First-principles data

| Crystal | Symmetry | Theory | Result |
|---|---|---|---|
| francium gadolinium selenide (FrGdSe2) | R-3m | r2SCAN+rVV10 | mean Bader basin volume (Fr) 40.6 Å³; mean Bader basin volume (Gd) 17.9 Å³; mean Bader basin volume (Se) 37.6 Å³ |
| FeSiF6 | P-1 | r2SCAN+U | mean Bader basin volume (Fe) 9.6 Å³; mean Bader basin volume (Si) 2.3 Å³; mean Bader basin volume (F) 13.3 Å³ |